- Sn + Hf system (two neutral atoms in free space), spin treatment: unrestricted, state: lowest found: scalar-relativistic r2SCAN ⟨S²⟩ at 0.4 Å 0.00, ⟨S²⟩ at 0.45 Å 0.00, ⟨S²⟩ at 0.5 Å 2.01, ⟨S²⟩ at 0.6 Å 2.03, ⟨S²⟩ at 0.7 Å 2.02, ⟨S²⟩ at 0.8 Å 2.02
- an isolated pair of neutral Rb and Lu atoms, lowest electronic state found, spin-unrestricted: scalar-relativistic r2SCAN ⟨S²⟩ at 1.4 Å 1.01, ⟨S²⟩ at 1.5 Å 1.01, ⟨S²⟩ at 1.6 Å 2.01, ⟨S²⟩ at 1.8 Å 2.01, ⟨S²⟩ at 2 Å 2.03, ⟨S²⟩ at 2.2 Å 2.03
- Ca + Cs system (two neutral atoms in free space), spin treatment: unrestricted, state: lowest found: scalar-relativistic r2SCAN ⟨S²⟩ at 3.25 Å 0.93, ⟨S²⟩ at 3.5 Å 0.94, ⟨S²⟩ at 3.75 Å 0.80, ⟨S²⟩ at 4 Å 0.80
- an isolated pair of neutral S and Sc atoms, lowest electronic state found, spin-unrestricted: scalar-relativistic r2SCAN ⟨S²⟩ at 1 Å 3.75, ⟨S²⟩ at 1.1 Å 0.78, ⟨S²⟩ at 1.2 Å 3.75, ⟨S²⟩ at 1.3 Å 0.76, ⟨S²⟩ at 1.4 Å 0.76, ⟨S²⟩ at 1.5 Å 0.75
- an isolated pair of neutral Be and As atoms, lowest electronic state found, spin-unrestricted: scalar-relativistic r2SCAN ⟨S²⟩ at 1.4 Å 0.76, ⟨S²⟩ at 1.5 Å 0.76, ⟨S²⟩ at 1.6 Å 0.76, ⟨S²⟩ at 1.8 Å 0.76, ⟨S²⟩ at 2 Å 3.76
- Zn + Hg system (two neutral atoms in free space), spin treatment: unrestricted, state: lowest found: scalar-relativistic r2SCAN ⟨S²⟩ at 0.8 Å 2.01, ⟨S²⟩ at 0.9 Å 2.01, ⟨S²⟩ at 1 Å 2.01, ⟨S²⟩ at 1.1 Å 2.03, ⟨S²⟩ at 1.2 Å 2.01, ⟨S²⟩ at 1.3 Å 2.01
- B + K system (two neutral atoms in free space), spin treatment: unrestricted, state: lowest found: scalar-relativistic r2SCAN ⟨S²⟩ at 0.07 Å 12, ⟨S²⟩ at 0.1 Å 6.00, ⟨S²⟩ at 0.125 Å 2.01, ⟨S²⟩ at 0.15 Å 2.00, ⟨S²⟩ at 0.2 Å 2.00, ⟨S²⟩ at 0.25 Å 0.00
- Mn + Bi system (two neutral atoms in free space), spin treatment: unrestricted, state: lowest found: scalar-relativistic r2SCAN ⟨S²⟩ at 0.8 Å 2.02, ⟨S²⟩ at 0.9 Å 2.01, ⟨S²⟩ at 1 Å 2.00, ⟨S²⟩ at 1.1 Å 2.01, ⟨S²⟩ at 1.2 Å 6.02, ⟨S²⟩ at 1.3 Å 6.02
- Na + Pb system (two neutral atoms in free space), spin treatment: unrestricted, state: lowest found: scalar-relativistic r2SCAN ⟨S²⟩ at 1.2 Å 3.75, ⟨S²⟩ at 1.3 Å 3.75, ⟨S²⟩ at 1.4 Å 3.75, ⟨S²⟩ at 1.5 Å 3.75, ⟨S²⟩ at 1.6 Å 3.75, ⟨S²⟩ at 1.8 Å 3.75
- F + Nb system (two neutral atoms in free space), spin treatment: unrestricted, state: lowest found: scalar-relativistic r2SCAN ⟨S²⟩ at 0.5 Å 0.00, ⟨S²⟩ at 0.6 Å 0.00, ⟨S²⟩ at 0.7 Å 2.00, ⟨S²⟩ at 0.8 Å 2.00, ⟨S²⟩ at 0.9 Å 2.00, ⟨S²⟩ at 1 Å 2.00
- Ti + Tl system (two neutral atoms in free space), spin treatment: unrestricted, state: lowest found: scalar-relativistic r2SCAN ⟨S²⟩ at 0.7 Å 3.77, ⟨S²⟩ at 0.8 Å 3.77, ⟨S²⟩ at 0.9 Å 3.76, ⟨S²⟩ at 1 Å 3.77, ⟨S²⟩ at 1.1 Å 3.77, ⟨S²⟩ at 1.2 Å 8.76
- Bi + Bi system (two neutral atoms in free space), spin treatment: unrestricted, state: lowest found: scalar-relativistic r2SCAN ⟨S²⟩ at 0.45 Å 0.00, ⟨S²⟩ at 0.5 Å 6.01, ⟨S²⟩ at 0.6 Å 0.00, ⟨S²⟩ at 0.7 Å 2.00, ⟨S²⟩ at 0.8 Å 6.01, ⟨S²⟩ at 0.9 Å 0.48
- an isolated pair of neutral Pt and Hg atoms, lowest electronic state found, spin-unrestricted: scalar-relativistic r2SCAN ⟨S²⟩ at 0.45 Å 1.90, ⟨S²⟩ at 0.5 Å 0.00, ⟨S²⟩ at 0.6 Å 0.00, ⟨S²⟩ at 0.7 Å 0.00, ⟨S²⟩ at 0.8 Å 0.00, ⟨S²⟩ at 0.9 Å 0.00
- Sr + Tl system (two neutral atoms in free space), spin treatment: unrestricted, state: lowest found: scalar-relativistic r2SCAN ⟨S²⟩ at 1.4 Å 0.76, ⟨S²⟩ at 1.5 Å 3.76, ⟨S²⟩ at 1.6 Å 3.76, ⟨S²⟩ at 1.8 Å 3.76, ⟨S²⟩ at 2 Å 3.76, ⟨S²⟩ at 2.2 Å 3.76
- Mg + Hf system (two neutral atoms in free space), spin treatment: unrestricted, state: lowest found: scalar-relativistic r2SCAN ⟨S²⟩ at 0.25 Å 2.07, ⟨S²⟩ at 0.3 Å 2.00, ⟨S²⟩ at 0.35 Å 2.00, ⟨S²⟩ at 0.4 Å 2.00, ⟨S²⟩ at 0.45 Å 2.00, ⟨S²⟩ at 0.5 Å 2.01
- S + Bi system (two neutral atoms in free space), spin treatment: unrestricted, state: lowest found: scalar-relativistic r2SCAN ⟨S²⟩ at 1.3 Å 0.76, ⟨S²⟩ at 1.4 Å 0.76, ⟨S²⟩ at 1.5 Å 0.76, ⟨S²⟩ at 1.6 Å 0.76, ⟨S²⟩ at 1.8 Å 0.76, ⟨S²⟩ at 2 Å 0.76
- Ni + Rb system (two neutral atoms in free space), spin treatment: unrestricted, state: lowest found: scalar-relativistic r2SCAN ⟨S²⟩ at 2 Å 0.76, ⟨S²⟩ at 2.2 Å 0.76, ⟨S²⟩ at 2.4 Å 0.77
- an isolated pair of neutral As and Sb atoms, lowest electronic state found, spin-unrestricted: scalar-relativistic r2SCAN ⟨S²⟩ at 1.3 Å 0.00, ⟨S²⟩ at 1.4 Å 0.00, ⟨S²⟩ at 1.5 Å 0.00, ⟨S²⟩ at 1.6 Å 0.00, ⟨S²⟩ at 1.8 Å 0.00, ⟨S²⟩ at 2 Å 0.00
- Se + Ba system (two neutral atoms in free space), spin treatment: unrestricted, state: lowest found: scalar-relativistic r2SCAN ⟨S²⟩ at 0.7 Å 2.02, ⟨S²⟩ at 0.8 Å 2.00, ⟨S²⟩ at 0.9 Å 2.00, ⟨S²⟩ at 1 Å 2.00, ⟨S²⟩ at 1.1 Å 2.00, ⟨S²⟩ at 1.2 Å 2.00
- an isolated pair of neutral H and Cl atoms, lowest electronic state found, spin-unrestricted: scalar-relativistic r2SCAN ⟨S²⟩ at 0.05 Å 0.00, ⟨S²⟩ at 0.07 Å 0.00, ⟨S²⟩ at 0.1 Å 0.00, ⟨S²⟩ at 0.125 Å 0.00, ⟨S²⟩ at 0.15 Å 0.00, ⟨S²⟩ at 0.2 Å 0.00
- an isolated pair of neutral Ar and Pb atoms, lowest electronic state found, spin-unrestricted: scalar-relativistic r2SCAN ⟨S²⟩ at 0.7 Å 2.01, ⟨S²⟩ at 0.8 Å 2.01, ⟨S²⟩ at 0.9 Å 2.01, ⟨S²⟩ at 1 Å 2.01, ⟨S²⟩ at 1.1 Å 2.01, ⟨S²⟩ at 1.2 Å 2.01
- B + Rb system (two neutral atoms in free space), spin treatment: unrestricted, state: lowest found: scalar-relativistic r2SCAN ⟨S²⟩ at 1.5 Å 2.03, ⟨S²⟩ at 1.6 Å 2.03, ⟨S²⟩ at 1.8 Å 2.04, ⟨S²⟩ at 2 Å 2.02, ⟨S²⟩ at 2.2 Å 2.01, ⟨S²⟩ at 2.4 Å 2.01
- an isolated pair of neutral Tl atoms, lowest electronic state found, spin-unrestricted: scalar-relativistic r2SCAN ⟨S²⟩ at 1.6 Å 2.01, ⟨S²⟩ at 1.8 Å 2.01, ⟨S²⟩ at 2 Å 2.01, ⟨S²⟩ at 2.2 Å 2.01, ⟨S²⟩ at 2.4 Å 2.01, ⟨S²⟩ at 2.6 Å 2.01
- an isolated pair of neutral As and Au atoms, lowest electronic state found, spin-unrestricted: scalar-relativistic r2SCAN ⟨S²⟩ at 1.4 Å 2.01, ⟨S²⟩ at 1.5 Å 2.01, ⟨S²⟩ at 1.6 Å 2.01, ⟨S²⟩ at 1.8 Å 2.01, ⟨S²⟩ at 2 Å 2.01, ⟨S²⟩ at 2.2 Å 2.01